DFT results

Task: estimate the r²SCAN+rVV10 result for MgZrCo2 in Fm-3m.
Answer: near-Fermi-level density of states (DOS, window half-width ≈ 0.2 eV) 0.290 states/eV per atom and mean Fermi speed 3.350 10⁵ m/s

Q: What does PBEsol give for Au4Bi3Sn2 (110) in #12 (7.9 Å film)?
A: The near-Fermi-level density of states (DOS, window half-width ≈ 0.2 eV) is 0.369 states/eV per atom.

Q: What does SOGGA give for the (100) surface of NbRhNi2 in Pmmn (8.5 Å film)?
A: The near-Fermi-level density of states (DOS, window half-width ≈ 0.2 eV) is 0.904 states/eV per atom.

Task: estimate the PBEsol result for the (100) surface of Mg2LaPt2 in I4/mmm (4.1 Å film) (remark: doubtful).
Answer: near-Fermi-level density of states (DOS, window half-width ≈ 0.2 eV) 0.566 states/eV per atom